Compound	System	Method	Remark	Result
Si(100)-(2×1), with one Cl on each dimer atom	reaction Cl* + Si3H8 → SiH3* + SiH2(SiH3)Cl, 1.18 nm² cell	optB88-vdW//r2SCAN+rVV10	r2SCAN+rVV10 missed its lab check on barriers; a higher saddle may lie on the way; a lower path may exist; other bonds change too; the saddle covers only part of the step	transition-state energy relative to the adsorbed state 1.60 eV; ΔE‡ relative to the separated reactants 1.13 eV
amorphous HfO2 with 6.7 OH/nm²	reaction O-H* + Si2H6 → O-SiH3* + SiH4, 1.19 nm² surface unit cell, gas-phase pressure of 10 Pa	transition-state theory on optB88-vdW//r2SCAN+rVV10	r2SCAN+rVV10 missed its lab check on sticking probabilities; one patch of a glass that a learned potential made; with estimated vibrations	log10 of the rate constant from the adsorbed state in s⁻¹ at 250 °C 0.9
Ru(10-10) (clean surface)	reaction [C6H5N]H* + Ru(EtCp)2 → [C6H5N]Ru(EtCp)* + EtCpH (Ru(EtCp)2 = bis(ethylcyclopentadienyl)ruthenium) at a full inhibitor layer of aniline (bound by aniline → C6H6N* + ½ H2; 3.3 per nm²), A = 0.92 nm² per cell	r2SCAN+rVV10	a spectator ligand has slipped on or left its metal; an unconfirmed saddle; r2SCAN+rVV10's magnetism here may be an artefact	r‡(H–C) for the reacting atoms 2.17 Å; r‡(Ru–N) for the reacting atoms 2.15 Å; r‡(N–H) for the reacting atoms 1.58 Å; reacting Ru-C distance at the transition state, shortest of 5 2.14 Å; d(Ru–C)_TS, longest of 5 reacting pairs 2.19 Å
amorphous Si3N4 surface with 4.3 NH2 nm⁻² and 4.3 NH nm⁻²	bis(cyclopentadienyl)nickel adsorbed, A = 1.16 nm² per cell	r2SCAN+rVV10	one patch of a glass that a learned potential made; the slab has a lower form	μ_cell(after adsorption) − μ_cell(before adsorption), positive for the positive end outward 0.06 e Å; ZPE correction to the adsorption energy 0.03 eV; entropy change upon adsorption within the harmonic approximation, T = 250 °C, p = 1 bar -160 J/(mol K)
amorphous SiO2 with 4.1 OH per nm²	tris(tert-butoxy)(hydroxy)silane adsorbed on a full inhibitor layer of (dimethylamino)trimethylsilane (bound by SiMe3(NMe2) + H* → SiC3H9* + C2H7N; 2.8 per nm²), 1.45 nm² cell	HSE06-D3(BJ)//r2SCAN+rVV10	not checked against measurements; one patch of a glass that a learned potential made; the slab has a lower form	molecular E_ads, negative for exothermic adsorption -0.80 eV
clean amorphous Al2O3	reaction Ru(tmm)(CO)3 → RuC7H6O3* (in which its C bonds to the surface's O; Ru(tmm)(CO)3 = tricarbonyl(trimethylenemethane)ruthenium), 1.11 nm² surface unit cell, gas-phase pressure of 10 Pa	transition-state theory on optB88-vdW//r2SCAN+rVV10	r2SCAN+rVV10 missed its lab check on sticking probabilities; one patch of a glass that a learned potential made; the adsorbed molecule has a nearly broken bond; the product can fall back, so it assumes a further step that takes 1 s; with estimated vibrations	log10(r_net / s⁻¹) per site at 150 °C, competing reactions neglected -4.6; log10(r_net / s⁻¹) per site at 250 °C, competing reactions neglected -5.0; log10(r_net / s⁻¹) per site at 350 °C, competing reactions neglected -6.5; log10(r_net / s⁻¹) per site at 450 °C, competing reactions neglected -7.6
amorphous MoO3 with an OH density of 4.1 nm⁻², as a model of native Mo oxide	reaction O-H* + HfCl4 → O-HfCl3* + HCl at a full inhibitor layer of ethanol (bound by EtOH + OH* → C2H5O* + H2O; 3.4 per nm²), A = 1.46 nm² per cell	rev-vdW-DF2//r2SCAN+rVV10	not checked against measurements; a structure isn't fully relaxed; one patch of a glass that a learned potential made; the separated products may be too high	ΔEr for non-interacting reactants going to non-interacting products 0.05 eV
Mo(110) (clean surface)	reaction Mo(MeCp)(CO)2(NO) → O* + C8H7MoNO2* (Mo(MeCp)(CO)2(NO) = dicarbonyl(methylcyclopentadienyl)(nitrosyl)molybdenum) at a full inhibitor layer of aniline (bound by aniline → C6H6N* + ½ H2; 2.6 per nm²), A = 1.54 nm² per cell	optB88-vdW//r2SCAN+rVV10	not checked against measurements; other bonds change too; the inhibitors move aside, over an unknown barrier	ΔE‡ relative to the separated reactants -0.17 eV; transition-state energy relative to the adsorbed state 0.67 eV; inhibitor-induced shift in transition-state energy (inhibited minus uninhibited surface, each at its best site) 5.81 eV
Si-OH/Ge-H-terminated Si0.5Ge0.5(100), every dimer having OH on its Si and H on its Ge, on alternate sides of the row	reaction MoO2Cl2 → MoO2Cl* + Cl* (opening one of the surface's Si-Ge bonds), A = 1.22 nm² per cell	optB88-vdW//r2SCAN+rVV10	r2SCAN+rVV10 missed its lab check on barriers; a lower, reacted state exists; its electronic state is in doubt; one random arrangement of the alloy; other bonds change too	transition-state energy relative to the adsorbed state 0.70 eV
clean NiSi(010) (Pnma setting, b the shortest axis)	bis(ethylcyclopentadienyl)ruthenium adsorbed, A = 1.13 nm² per cell	r2SCAN+rVV10	not checked against measurements; crowded by its periodic images; the adsorbed molecule has a nearly broken bond; the slab has a lower form	molecular E_ads, negative for exothermic adsorption -2.30 eV
bare W(110)	bis(acetylacetonato)dioxomolybdenum adsorbed on a full inhibitor layer of aniline (bound by aniline → C6H6N* + ½ H2; 2.7 per nm²), less one molecule per cell,, 1.48 nm² cell	transition-state theory on rev-vdW-DF2//r2SCAN+rVV10	not checked against measurements; with estimated vibrations	Arrhenius Ea for molecular desorption at 250 °C 4.47 eV; log10 k_des (k_des in s⁻¹) for desorption of the intact molecule at 150 °C -30.4; log10 k_des (k_des in s⁻¹) for desorption of the intact molecule at 250 °C -20.2; log10 k_des (k_des in s⁻¹) for desorption of the intact molecule at 350 °C -13.3
Cu(111) (clean surface)	reaction Ru(acac)2(CO)2 → Ru(acac)(CO)2* + acac* (Ru(acac)2(CO)2 = bis(acetylacetonato)dicarbonylruthenium) at a full inhibitor layer of butanethiol (bound by BuSH → C4H9S* + ½ H2; 6.1 per nm²), A = 1.48 nm² per cell	rev-vdW-DF2//r2SCAN+rVV10	not checked against measurements; a surface atom is drawn up, over an unknown barrier; from a constrained structure, not a true saddle; its electronic state is in doubt	ΔE‡ relative to the separated reactants 2.49 eV; transition-state energy relative to the adsorbed state 2.85 eV; inhibitor-induced shift in transition-state energy (inhibited minus uninhibited surface, each at its best site) 3.39 eV